Simulation summary

Task: estimate the PBEsol + Landauer transport result for P at the symmetric (10-12)[1-210] tilt GB in Ru (hcp) (substituted for Ru, areal solute concentration 2.92 atoms/nm²) (remark: the same calculation in r2SCAN missed its lab check on pure metals' clean boundaries; may not be converged).
Answer: added area-specific resistance vs. the undoped boundary 0.006 fΩ m², RA 0.550 fΩ m², average electron reflection coefficient 48.7 % and areal Landauer conductance 0.8862 ×10¹⁵ S/m²

Q: What does rev-vdW-DF2 give for Ti(cyclo[CCHCHCHCH])(N(CH3)2)3 adsorbed on Al-terminated Al3Ti(110) (remark: this method missed its lab check)?
A: The formation energy referenced to solid Ti and gas-phase CH4, NH3 and H2 is 8.43 eV.

Q: What does CCSD(T)//ωB97X-D3(BJ) give for the gas-phase dissociation AsH(CF3) → AsH + CF3 (remark: not checked against measurements)?
A: The BDE(0 K) is 2.46 eV.

Q: What does r2SCAN+rVV10 give for SiH2Me2 adsorbed on hydroxylated α-Al2O3(0001), with 15.3 bridging OH per nm² (non-dissociative adsorption, θ = 0.73 nm⁻²) (remark: not checked against measurements)?
A: The adsorption energy, negative when adsorption is favourable is -0.41 eV.

Q: What does PBEsol ΔSCF on r2SCAN geometries give for N on O's site next to W on In's site in InGaZnO4 (space group P2/m) (Ga and Zn ordered in rows, charge +2, on the In site with 6 O at 2.17 to 2.23 Å and the O site with 1 Ga at 1.94 Å and 3 In at 2.21 to 2.23 Å, atom: O with 1 W at 1.96 Å, 1 Zn at 2.09 Å and 2 In at 2.27 to 2.31 Å, 2.0 Å from the defect) (remark: such values missed their lab check)?
A: The O 1s BE shift referenced to the same crystallographic site in the pristine host is 1.12 eV and the O 1s BE shift referenced to the mean over O sites in the pristine host is 0.89 eV.

Q: What does LAK ΔSCF on r2SCAN geometries give for a Ga atom (with a share of the trapped electrons; neighbours O at 1.86, 1.97, 1.99 and 1.99 Å; nearest metal In at 2.78 Å; 1.85 Å from the defect) at an O vacancy (charge 0; the missing O was bonded to 2 In and 1 Ga; nearest metals In at 1.6 Å, Ga at 1.9 Å, In at 2.0 Å, Ga at 3.2 Å and Ga at 3.2 Å) in amorphous In-Ga-Zn oxide (In:Ga:Zn = 1:3:2) (remark: not checked against measurements; a learned potential made the glass)?
A: The Ga 2p core-level shift (CLS) from the mean Ga binding energy in the pristine film is 0.27 eV.

Task: estimate the RPBE//rev-vdW-DF2 result for Ti(CH3)2Cp adsorbed on Si/Ti-terminated C54-TiSi2(131) (axes a < b < c) (remark: the same calculation in rev-vdW-DF2 missed its lab check).
Answer: formation energy (reference species: Ti(s), CH4(g), H2(g)) 5.96 eV

Q: What does r²SCAN give for the tetragonal (P42/nmc) phase of Hf0.5Zr0.5O2 doped with Y on 12.5% of cation sites, with 3.12% of the O sites vacant for charge compensation (Hf14Zr14Y4O62 SQS supercell, one configuration, matched to the polar phase's (001) plane at 0% biaxial strain, own lowest-energy orientation) (remark: not checked against measurements; the tetragonal cell is distorted, and is tetragonal only on average)?
A: The tr(ε∞)/3 is 4.72.

Q: What does r2SCAN + one-dimensional multiphonon theory with HSE06 coupling give for substitutional gold in diamond cubic silicon (spin magnetic moments of 2 and 1 μB in charge states +1 and 0, respectively) (remark: the spin is unsure; a lower electronic state was found; from an extrapolated curve; such values missed their lab check badly, and real capture can be far faster)?
A: The direct non-radiative multiphonon capture cross-section for holes at 300 K, defect initially in charge state 0 is 8e-15 cm².

Q: What does r2SCAN+rVV10 give for a free-standing (110) film of 5 cation layers cut from polar orthorhombic (Pmn21) HfO2 (indexed on a 3.4 × 5.1 × 3.8 Å cell, with 2 × (O replaced by 2 F) on each face per 47 Å² cell) (remark: not checked against measurements)?
A: The out-of-plane distance between metal-ion layers 1 and 2, numbered from each free surface and averaged over the two is 2.852 angstrom and the out-of-plane distance between metal-ion layers 2 and 3, numbered from each free surface and averaged over the two is 2.845 angstrom.

Q: What does transition-state theory on rev-vdW-DF2//r2SCAN+rVV10 give for the etch step (*O)2SiF2 + SF4(g) → (*O)SiF3 + *OSF3 (SF4 breaking the Si-O back bond) on α-quartz SiO2(0001) with a geminal silanol density of 9.7 nm⁻² (supercell cross-section 1.44 nm²) (remark: r2SCAN+rVV10 missed its lab check on barriers)?
A: The log₁₀[r(1 Torr, 25 °C)/s⁻¹] for reaction from the gas phase (r per free site) is -32.1, the log₁₀[r(1 Torr, 250 °C)/s⁻¹] for reaction from the gas phase (r per free site) is -18.5, the log₁₀[r(1 Torr, 600 °C)/s⁻¹] for reaction from the gas phase (r per free site) is -11.0, the log₁₀ of the surface reaction rate constant k (s⁻¹) from the adsorbed state at 25 °C is -28.9, the log₁₀ of the surface reaction rate constant k (s⁻¹) from the adsorbed state at 250 °C is -11.8 and the log₁₀ of the surface reaction rate constant k (s⁻¹) from the adsorbed state at 600 °C is -2.8.

Q: What does rev-vdW-DF2 give for the reaction Mo(CH3C(CH2)(CH3)N)* → Mo* + CH3C(CH2)(CH3)N* on Mo/N-terminated β-Mo2N(001) (remark: the barrier may be too low, as DFT didn't follow the whole path)?
A: The Mo-N bond length in the transition state (breaking bond) is 2.79 angstrom, the magnitude of the imaginary frequency at the transition state in the rigid-slab approximation is 102 1/cm, the net adsorbate charge at the transition state from Bader analysis is -0.92 e and the ΔE_ZPE‡ for the forward reaction is -0.01 eV.

Task: estimate the ωB97X-D3(BJ) result for the gas-phase protonolysis TS for WOF4 + HI → WOF3I + HF (via the spin-singlet route).
Answer: d(W–F) of the breaking bond 2.07 angstrom, Mayer bond order of the scissile tungsten–fluorine bond 0.53, d(H–I) of the breaking bond 1.89 angstrom, Mayer bond order of the scissile hydrogen–iodine bond 0.52, length of the developing tungsten–iodine bond 2.96 angstrom and Mayer bond order of the developing tungsten–iodine bond 0.50

Task: estimate the LAK on r2SCAN geometries result for an In atom (with a share of the trapped electrons; neighbours O at 2.10, 2.30, 2.37 and 2.59 Å; nearest metal In at 2.76 Å; 1.81 Å from the defect) at an O vacancy (charge 0; the missing O was bonded to 3 In; nearest metals In at 1.8 Å, In at 2.0 Å, In at 2.6 Å, Ga at 3.4 Å and Ga at 4.0 Å) in a-InGaZnO (In:Ga:Zn = 1:2:1) (remark: such values missed their lab check, which had only other elements; a learned potential made the glass; includes a lasting rearrangement of the glass).
Answer: C_Q(¹¹⁵In) -369 MHz and quadrupole asymmetry parameter η 0.49

Task: estimate the HSE06 result for a hydrogen substitutional on oxygen in tetragonal perovskite BTO (at the 1b Wyckoff position with 2 Ti nearest neighbours, average distance 2.05 Å) (remark: the perfect host is probably unstable at 0 K).
Answer: nearest-neighbour distance dNN of H (neighbour: Ti), charge +1 2.02 angstrom, off-center displacement of H (charge state +1) 0.07 angstrom, nearest-neighbour distance dNN of H (neighbour: Ti), charge 0 2.01 angstrom and off-center displacement of H (charge state 0) 0.01 angstrom

Task: estimate the r2SCAN+rVV10 result for wurtzite AlN with 16.7% Mg and 8.33% Ta on the cation sublattice ((0001) epitaxial film, biaxial strain of +2%, alloy modelled by one Al36Mg8Ta4N48 SQS, spatially uniform P reversal passing through hexagonal BN-like layers) (remark: this method missed its lab check; real films switch at far lower fields).
Answer: forward-switching intrinsic Ec, from the steepest gradient of the energy–polarization path 20.0 MV/cm and backward intrinsic coercive field (maximum-slope estimate from the switching path) 18.5 MV/cm

Q: What does rev-vdW-DF2 give for Mo((CH3)3CN)2(N(CH3)2)2 adsorbed on Mo(110) precovered with 9.1 NH per nm² (cell cross-section 1.75 nm^2) (remark: it may split as it lands)?
A: The length of the longest C-C bond within the adsorbed species is 1.54 angstrom, the d_max(Mo-N) within the adsorbate is 1.97 angstrom and the d_max(C-N) within the adsorbate is 1.46 angstrom.

Task: estimate the r2SCAN + T-matrix and Boltzmann transport result for an oxygen interstitial defect in wurtzite gallium nitride (defect charge -2, conc. 1E20 cm-3, w/o free-carrier scattering, directional avg.) (remark: this method missed its lab check on dopants that give free carriers; the defect's scattering is probably a little low).
Answer: lattice thermal conductivity at 300 K with a boundary scattering length of 20 nm 15.3 W/m-K, lattice thermal conductivity at 300 K with a boundary scattering length of 100 nm 30.9 W/m-K and lattice thermal conductivity at 300 K with a boundary scattering length of 1000 nm 54.2 W/m-K

Q: What does r2SCAN + spin-orbit coupling + Boltzmann transport with a constant mean free path give for LuNiAl2 (space group Cmcm) (after r2SCAN structural relaxation, unit cell with a < c < b) (remark: the same calculation in r2SCAN missed its lab check; so anisotropic that a polycrystal's value can lie far from the mean)?
A: The Hall carrier density at 295 K from the absolute value of the average Hall coefficient is 2.28 ×10²² cm⁻³ and the 295 K Hall mobility per nm of MFP is 1.63 cm²/Vs.

Task: estimate the transition-state theory on rev-vdW-DF2//r2SCAN+rVV10 (no better than guessing on published processes) result for the initial uptake of (1-ethyl-1,4-cyclohexadiene)(ethylbenzene)ruthenium after the inhibitor aniline (100 Pa; a layer with a one-molecule gap in each cell wherever it stays) on TiN(100) (bare) versus OH-terminated a-SiO2 at 4.1 per nm² (10 Pa precursor partial pressure) (remark: this method missed its lab check on sticking probabilities; first steps on ideal surfaces, not a film's selectivity; one patch of a glass that a learned potential made; the limits are for a further step that takes 1 s or no time; the reference surface relaxed to a lower form; the slab has a lower form; this approach missed its lab check on selectivity; uptake on SiO2 is rough; uptake on TiN(100) is rough).
Answer: lower-bound log₁₀ uptake-rate ratio, TiN(100)/SiO2, at 150 °C -27.7, lower-bound log₁₀ uptake-rate ratio, TiN(100)/SiO2, at 250 °C -22.4, lower-bound log₁₀ uptake-rate ratio, TiN(100)/SiO2, at 350 °C -18.6, upper limit of log10 of the uptake rate on TiN(100) over that on SiO2 at 150 °C -21.6, upper limit of log10 of the uptake rate on TiN(100) over that on SiO2 at 250 °C -14.6 and upper limit of log10 of the uptake rate on TiN(100) over that on SiO2 at 350 °C -11.4

Q: What does r2SCAN+rVV10//rev-vdW-DF2 give for the reaction cyclo[CH(SiCl3)CHCHCHCH]* → (Cp)* + SiCl3* on Si-terminated MnP-type RhSi(011) (axes b < a < c) (remark: the same calculation in rev-vdW-DF2 missed its lab check)?
A: The activation barrier relative to the adsorbed reactant is 1.97 eV and the energy of the activated complex relative to the reactant in the gas phase is 0.01 eV.

Task: estimate the ωB97M-V//ωB97X-D3(BJ) result for gaseous Co(MeCp)2 (name: bis(methylcyclopentadienyl)cobalt).
Answer: weight of Co-centered 3d orbitals in the vertical-ionization hole orbital 54 %, weight of C-centered 2p orbitals in the vertical-ionization hole orbital 45 % and RMS radius of the orbital vacated by vertical ionization 1.7 angstrom

Q: What does RPBE//rev-vdW-DF2 give for the reaction WCp2* → W(Cp)* + (Cp)* on W(110)?
A: The activation barrier relative to the adsorbed reactant is 0.68 eV.

Task: estimate the PBEsol on r2SCAN+rVV10 geometries result for the perovskite phase of SrZrO3 (stress-free Pnma crystal, a ≤ b ≤ c along the pseudocubic cell edges) (remark: not checked against measurements).
Answer: mean Born effective charge Z*aa of O -2.80 e, avg. O Born effective charge (BEC, bb component) -2.82 e and average c-axis Born charge of oxygen -2.82 e

Task: estimate the r²SCAN result for the +2 charge state of a peroxide created by self-trapping of holes in a-In-Ga-O (In-to-Ga ratio of 2 to 1) (on atoms within a few Å of an O site at the top of the valence band, originally bonded to In at 2.14 Å, In at 2.19 Å, In at 2.20 Å, In at 2.27 Å, Fermi level at the conduction band minimum, against the perfect film) (remark: a learned potential made the glass; not checked against measurements, and a related check on crystals missed; one site in one model).
Answer: defect formation energy, q = +2 1.94 eV

Task: estimate the rev-vdW-DF2 result for MoZn7 (space group Fm-3m).
Answer: average volume per atom 15 Å3/atom

Q: What does r2SCAN+rVV10//rev-vdW-DF2 give for the reaction CH2CH* + O* → CH2C* + OH* on Ni(111) (remark: the same calculation in rev-vdW-DF2 missed its lab check)?
A: The ΔE‡ from the separately adsorbed reactants is 1.08 eV.

Q: What does LC-ωPBE-D3(BJ)/SMD//B3LYP-D4 give for the aqueous cleavage of the Si-C bond of Si(OH)3-CH2Cl (a cluster model of a low-k film, as made or after a plasma) by OH⁻ (3 further explicit waters, etchant at 1 mol/L, associative path) (remark: this method missed its lab check)?
A: The effective activation Gibbs energy at 25 °C (maximum rise above the lowest preceding minimum, reactants included) is 107.9 kJ/mol and the decadic logarithm of the Eyring–Polanyi rate per bond in s⁻¹ at 25 °C with etchant at 1 mol dm⁻³ is -6.1.

Q: What does transition-state theory with Eckart tunneling on ωB97M-V//ωB97X-D3(BJ) give for the gas-phase abstraction reaction of H atoms with HfI4 to give HfI3 and HI (remark: not checked against measurements; a lower saddle may exist; part of the path wasn't followed, so the barrier may be higher; strong spin-orbit coupling is left out)?
A: The log10 k at 100 °C (high-pressure limit, k in cm³ molecule⁻¹ s⁻¹) is -15.1, the log10 k at 200 °C (high-pressure limit, k in cm³ molecule⁻¹ s⁻¹) is -13.8, the log10 k at 300 °C (high-pressure limit, k in cm³ molecule⁻¹ s⁻¹) is -13.0 and the log10 k at 400 °C (high-pressure limit, k in cm³ molecule⁻¹ s⁻¹) is -12.4.

Q: What does PBEsol ΔSCF on r2SCAN geometries give for an O atom (bonded to 1 Al at 1.81 Å and 3 W at 2.03 to 2.15 Å; 3.0 Å from the defect's centre; 1.1 Å outside the electrode's outer plane) at Cl on O's site (1.8 Å into the amorphous Al2O3 from the electrode's outer plane) in a stack of amorphous Al2O3 sandwiched between W(110) electrodes with 6.2 additional O atoms/nm² (remark: atoms' shifts narrowly missed their lab check; one small model of the interface; the stack has a lower, rebuilt form; includes a wider rearrangement of the stack; atoms move off their sites; the shift's zero is unsure by a few tenths of an eV)?
A: The O 1s BE shift (reference: mean peak position in defect-free amorphous Al2O3, 3–5.5 Å from the metal) is -0.33 eV, the O 1s binding-energy shift excluding final-state screening, referenced to the average 3 to 5.5 Å from the metal in amorphous Al2O3 without the defect is 1.11 eV and the core-hole screening contribution to the O 1s binding energy shift, referenced to the average over sites 3–5.5 Å from the metal in defect-free a-Al2O3 is -1.44 eV.

Q: What does ωB97M-V//ωB97X-D3(BJ) give for the HfI4···B(OH)(OSiH3)2 reactant complex leading to Hf(OB(OSiH3)2)I3 and HI in the gas phase (singlet; second reactant: a molecular model of boron's hydroxyl; surface modeled: silica) (remark: not checked against measurements)?
A: The enthalpy change from the free reactants at 298 K is -62.5 kJ/mol.

Task: estimate the CCSD(T)//ωB97X-D3(BJ) result for the gas-phase electron-impact dissociative ionization CI2 + e⁻ → I⁺ + CI + 2e⁻.
Answer: thermochemical reaction threshold ΔE(0 K) 12.30 eV